When a neutral Au-on-Cu antisite in Au4Cu [I4/mmm] (25-atom cell, Au-rich) is calculated with vdW-DF3-opt1 (remark: doubtful: it includes the strain energy of another functional's geometry), the defect formation energy is 0.14 eV.

We ran r²SCAN+D3(BJ) on a neutral In-on-Ga antisite defect (InGa) (site 1 of 3) in rhombohedral Al3Ga3InAs7 [R3m] (42-site supercell, all Δμ = 0 relative to the elemental phases) (remark: doubtful: it includes the strain energy of another functional's geometry) and found that its defect formation energy is 0.14 eV.

We ran HSE06 on the neutral Y vacancy (VY) (site 3 of 3) in tetragonal Cu4PdY5 [P4/mmm] (40-site supercell, all Δμ = 0 relative to the elemental phases) (remark: doubtful: it includes the strain energy of another functional's geometry) and found that its defect formation energy is 2.37 eV.

When the neutral H interstitial (H_i) in trigonal SnAl2Sr3O9 [P-3m1] (45-site supercell, all Δμ = 0 relative to the elemental phases) is calculated with HSE06 (remark: doubtful: it includes the strain energy of another functional's geometry), the defect formation energy is -2.42 eV.

We ran HSE06 on a neutral Ge vacancy (site 3 of 3) in Sn3SiGe4 [Amm2] (32-atom cell, from the pure elements) (remark: doubtful: it includes the strain energy of another functional's geometry) and found that its defect formation energy is 2.11 eV.

We ran PBEsol on a neutral Ga-on-As antisite defect (GaAs) (site 4 of 4) in orthorhombic Al6GaP3As4 [Imm2] (28-site supercell, all Δμ = 0 relative to the elemental phases) and found that its defect formation energy is 2.86 eV.

We ran PBEsol on the neutral Ir vacancy (VIr) (next to 12 Ir) in cubic Ir7Zr [Fm-3m] (32-atom simulation cell, Ir-rich chemical potentials) (remark: doubtful) and found that its defect formation energy is 2.82 eV.

We ran r2SCAN on a neutral Ti interstitial (Ti_i) in trigonal AgTi3S6 [P-31c] (40-site supercell, all Δμ = 0 relative to the elemental phases) and found that its defect formation energy is -1.34 eV.

When the neutral Bi vacancy (VBi) in orthorhombic BiSrLi [Pnma] (24-site supercell, all Δμ = 0 relative to the elemental phases) is calculated with HSE06 (remark: doubtful: it includes the strain energy of another functional's geometry), the defect formation energy is 4.00 eV.

When a neutral Pd vacancy (8-fold site) in Pd7InSb2 [I4/mmm] (30-atom cell, from the pure elements) is calculated with r2SCAN, the defect formation energy is 1.02 eV.

We ran r2SCAN on the neutral Cl vacancy (VCl) (site 1 of 2) in rhombohedral IrLiNa2Cl6 [R3] (40-site supercell, all Δμ = 0 relative to the elemental phases) and found that its defect formation energy is 2.96 eV.

When the neutral Sn vacancy (VSn) in tetragonal BiSn2Pd9 [P4/mmm] (24-site supercell, all Δμ = 0 relative to the elemental phases) is calculated with r²SCAN+SOC, the defect formation energy is 3.09 eV.